Computed values

## Li₂Tl₂SiS₆ (space group Cc)
DFT-PBEsol results
lowest optical phonon at the zone centre (negative if imaginary): 32.37 cm⁻¹

## C₁₄H₂₄Pb₂ (space group C2/m)
HSE06+BSE results
binding energy of the lowest direct exciton: 2.115 eV
energy of the lowest bright exciton: 4.546 eV
refractive index at 589 nm with excitons: 1.795

## Y₄SiPTeSe (space group Imma), C2/m order with 50% unlike pairs
r2SCAN+SOC results
density of states within about 0.4 eV of the Fermi level: 0.267 states/eV per atom

## Ca₂Rh (space group Fm-3m)
DFT-HSE06 results
energy of formation: -0.27 eV/atom

## NiGe₂ (space group Cmce), +2% biaxial strain in the (010) plane, other dimensions held
DFT-PBEsol results
computed band gap: 0.00 eV

## ScAgNiGa (space group P6₃mc)
DFT-HSE06 results
remark: doubtful: it includes the strain energy of another functional's geometry
energy of formation: -0.44 eV/atom

## Ti₂Pt₆B (space group Fm-3m)
TM results
energy of formation: -0.56 eV/atom

## Bi₃GaS₃Te₃ (space group Pm), -1.2% biaxial strain in the (001) plane
r2SCAN+rVV10 results
computed band gap: 0.73 eV

## BaCrF₆ (space group Fm-3m), on the lattice of SrCrF6
DFT-r2SCAN results
remark: doubtful: the run may have ended in a false, metastable or unconverged electronic or spin state
density of states within about 0.2 eV of the Fermi level: 0.973 states/eV per atom
spin polarisation near the Fermi level: 100 %

## LaIr₂Al₂ (space group I4/mmm)
SevenNet-l3i5 (machine-learned potential) results
lowest optical phonon at the zone centre (negative if imaginary): 51.42 cm⁻¹

## Ba₂HFBr₂ (space group P-4m2)
DFT-PBEsol results
mean electron mass: 0.51 m_e

## ordered BBr₁.₅I₁.₅ (space group P-6), at 3 GPa
HSE06+BSE results
binding energy of the lowest direct exciton: 0.980 eV

## TaW₅Mo₄ (space group P4/mmm), +3% biaxial strain in the (001) plane
rSCAN results
reflectance at 589 nm: 58.10 %
refractive index at 589 nm: 3.789
extinction coefficient at 589 nm: 3.638
refractive index at 193 nm: 1.042
extinction coefficient at 193 nm: 3.171

## Fe₉Ge (space group C2/m), +1.6% uniaxial strain along [001]
DFT-r2SCAN results
density of states within about 0.2 eV of the Fermi level: 0.397 states/eV per atom
spin polarisation near the Fermi level: -10.17 %
largest spin moment on one atom: 2.594 μB

## ordered CaMgSi₀.₇₅Ge₀.₂₅ (space group I4mm), +0.5% biaxial strain in the (001) plane
DFT-PBEsol results
volume: 23.1 Å³/atom

## Zn₂AlPN₄ (space group I-4)
MACE-MPA-0 (machine-learned potential) results
remark: without LO-TO splitting
top optical phonon: 821 cm-1

## Zr₂Pd₂InBi (space group I-42d)
mBEEF results
computed smallest direct gap: 0.551 eV

## Cr₇Se₈ (space group C2/m)
DFT-r2SCAN results
computed band gap: 0.00 eV

## CuAl2S3I (space group Cm), +4.5% uniaxial strain along [100]
DFT-HSE06 results
longest distance from I to its first shell of neighbours: 2.729 Å
mean transverse strain: -0.793 %

## FeIr₃Pd₃ (space group Cm)
DFT-HSE06 results
remark: not the ground state
density of states within about 0.2 eV of the Fermi level: 0.593 states/eV per atom
spin polarisation near the Fermi level: -5.52 %
largest spin moment on one atom: 3.652 μB

## C₄H₄Br₂ (space group P-1), on the lattice of C4H4I2
r2SCAN+D4 results
mean electron mass: 1.97 m_e

## Hf8Co (space group I4/mmm)
DFT-r2SCAN results
density of states within about 0.2 eV of the Fermi level: 1.388 states/eV per atom

## HfNi₇ (space group P-6m2), +3.6% shear strain between [1-100] and [0001]
DFT-r2SCAN results
computed band gap: 0.00 eV

## ordered In₀.₇₅Ga₀.₂₅P₀.₇₅As₀.₂₅ (space group P3m1)
DFT-HSE06 results
computed smallest direct gap: 0.847 eV